Q: What does PBEsol ΔSCF on r²SCAN+rVV10 geometries give for an F atom (bonded to C) of intact adsorbed CF2 on Mo(110)-(2×1) with 0.5 ML of O in threefold hollow sites (at a coverage of 0.89/nm²) (remark: not checked against measurements)?
A: The ΔBE(F 1s) vs. F bonded to C in CF2(g) (adsorbate-free surface work function Φ added) is -4.66 eV.

Q: What does transition-state theory on r²SCAN+rVV10 give for the reaction S-S + HCl → S-Cl + H-S of one molecule with one S-S bond in GeS2 glass (at one 2.06 Å bond picked for a low transition state, with the attacked S bonded to 1 S and 1 Ge, and the leaving S to 2 S at an angle of 107° to the bond) (remark: not checked against measurements; a learned potential made the glass; the highest of 3 saddles; a higher saddle may lie on the way; no tunnelling or back reaction)?
A: The pre-exponential factor including the ZPE term at 25 °C (log10 of the value in s⁻¹) is 12.3, the log10(k/s⁻¹) at 400 °C, with the molecule already next to the bond is 2.8, the log10 of the reaction rate per bond in s⁻¹ at 400 °C, in equilibrium with the gas at 1 bar is -2.6, the pre-exponential factor including the ZPE term at 400 °C (log10 of the value in s⁻¹) is 12.0, the log10(k/s⁻¹) at 900 °C, with the molecule already next to the bond is 6.7 and the log10 of the reaction rate per bond in s⁻¹ at 900 °C, in equilibrium with the gas at 1 bar is 1.0.

Q: What does rev-vdW-DF2 give for an isolated Os adatom on clean β-Si3N4(0001) (remark: the same calculation in r2SCAN+rVV10 missed its lab check on barriers; the surface is metastable, as it has a lower form)?
A: The surface migration energy by the hopping mechanism, easiest direction is 2.916 eV.

Q: What does r²SCAN+rVV10 give for SnS-structured monolayer SnSiSeTe with Si and Te uppermost and Sn and Se lowermost (in a form that is relaxed from a start with the two planes slid opposite ways, and the metals close together between the chalcogens, on the polar form's lattice) (remark: not checked against measurements; the gap closes away from the polar form, so it's sensitive to the k-mesh)?
A: The energy difference ΔE relative to the polar phase is -225.75 meV per 4-atom cell.

Task: estimate the r²SCAN result for a Ga atom (bonded to 4 O at 1.81 to 1.89 Å) (the lower in coupling of 2 such) in amorphous mixed oxide of indium, gallium and zinc in the atomic proportions 5:1:3 (non-defective cell, melt-quench realization 5) (remark: such values missed their lab check; a learned potential made the glass).
Answer: ⁷¹Ga QCC (C_Q) -13.2 MHz and quadrupole asymmetry parameter η 0.80

Task: estimate the rev-vdW-DF2 result for (CH3)3CN adsorbed on the Al-terminated Al3Ta(110) surface precovered with 17.2 Al atoms/nm² (surface cell area 1.4 nm²).
Answer: smallest bond length between N of the adsorbate and Al of the surface 1.93 Å, r(C–C) within the adsorbate 1.53 Å and internal C-N bond length of the adsorbate 1.51 Å

Q: What does r²SCAN give for an O atom (bonded to 1 In and 2 Ga; 2.76 Å from the defect) at an O vacancy holding two H (charge 0; as two H on metals; the missing O was bonded to 3 In and 1 Ga; nearest metals In at 1.9 Å, In at 2.1 Å, Ga at 2.4 Å, In at 2.5 Å and In at 3.9 Å) in amorphous ternary oxide containing indium and gallium in a mole ratio of 1 to 1 (remark: not checked against measurements; a learned potential made the glass; with the core hole its sign may differ)?
A: The initial-state O 1s core-level shift (CLS) from the mean O binding energy in the defect-free film is 0.00 eV and the O 1s binding energy shift without final-state effects, relative to the same atom in the absence of the defect is -0.05 eV.

Task: estimate the HSE06 on r²SCAN geometries result for F-43m ZnSe with [Na_Zn] = 1.4×10²¹ cm⁻³ (6.25% of Zn sites) (without spin-orbit coupling, periodic arrangement of neutral dopant atoms, undoped bulk r2SCAN cell dimensions) (remark: not checked against measurements).
Answer: energy difference between the valence band edge and the Fermi level (Ev − EF) 0.198 eV and energy difference between the conduction band edge and the Fermi level (Ec − EF) 2.661 eV

Q: What does HISS give for an N vacancy near the interface of pseudomorphic Al0.5Ga0.5N on GaN(0001) (3.5 Å into the Al0.5Ga0.5N from interface 1, the Ga face, (0001), of GaN against Al0.5Ga0.5N, at a site bonded to 2 Al + 2 Ga) (remark: one site in one model; shallow levels aren't counted)?
A: The charge state with minimum formation energy at the GaN VBM is 3 e and the equilibrium charge state with EF at the conduction band edge of GaN is 0.00 e.

Task: estimate the RPBE//r²SCAN+rVV10 result for the reaction O-H* + (O)2SiCl2* → (O)3SiCl* + HCl (later ligand exchange; following O-H* + SiCl4 → O-SiCl3* + HCl and then O-H* + O-SiCl3* → (O)2SiCl2* + HCl; the grafted Si is bonded to three O of the surface) on hydroxylated monoclinic HfO2(001), with 7.6 bridging OH per nm² (1.06 nm² cell) (remark: r2SCAN+rVV10 missed its lab check on barriers; the products lie above the transition state; the saddle covers only part of the step; the saddle may be that of another motion).
Answer: activation energy Ea 0.88 eV and overall energy barrier including desorption (largest rise from any state to a subsequent one) 1.32 eV

Q: What does r²SCAN give for interstitial Ta in Al7BN8 (Cm, monoclinic) (ordered alloy) (remark: the guest may have taken a host atom's site)?
A: The Ta–N nearest-neighbour bond length for charge +3 is 1.95 Å and the Ta–N nearest-neighbour bond length for charge +2 is 2.05 Å.

Task: estimate the rev-vdW-DF2 with HSE06 band edges result for Si on Al's site in GaAlSb2 (P-4m2) (an ordered alloy, with the pure elements as reservoirs) (remark: not checked against measurements).
Answer: defect formation energy E^f for a mid-gap Fermi level 1.02 eV and equilibrium charge state for a mid-gap Fermi level 1 e

Task: estimate the HSE06+D3(BJ)//r²SCAN+rVV10 result for a lone Sn adatom on the H-terminated 4H-SiC(0001) surface, one H per top-layer Si (remark: the same calculation in r2SCAN+rVV10 missed its lab check on metal adatoms).
Answer: adatom binding energy relative to the free atom (negative = bound) -0.659 eV

Task: estimate the ωB97M-V//ωB97X-D3(BJ) result for the gas-phase protolysis MoF5 + N2H4 → Mo(NH2NH)F4 + HF.
Answer: Eckart κ(T) for the highest transition state at T = 100 °C 1, Eckart κ(T) for the highest transition state at T = 200 °C 1, Eckart κ(T) for the highest transition state at T = 300 °C 1 and Eckart κ(T) for the highest transition state at T = 400 °C 1

Task: estimate the r²SCAN result for substitutional nitrogen (N_O) near the interface in an amorphous Al2O3-on-InGa3Zn2O8 stack, both layers amorphous (at a depth of 0.7 Å in amorphous Al2O3 from interface 1, 3-fold coordinated by Al) (remark: one site in one model; the glass itself may hold the carrier; includes a wider rearrangement of the stack; not converged with the cell's size; the same calculation in HSE06 missed its lab check).
Answer: (+1/0) charge transition level above the a-InGa3Zn2O8 VBM 0.94 eV

Task: estimate the LAK on r²SCAN geometries result for an O atom (bonded to 3 In; 2.11 Å from the defect) at interstitial H (charge +1; as a hydroxyl; nearest metals Zn at 2.4 Å, In at 2.6 Å, In at 2.7 Å, In at 2.8 Å and In at 3.4 Å) in amorphous mixed oxide of indium, gallium and zinc in the atomic proportions 3:1:1 (remark: such values missed their lab check; a learned potential made the glass).
Answer: ¹⁷O QCC (C_Q) 2.92 MHz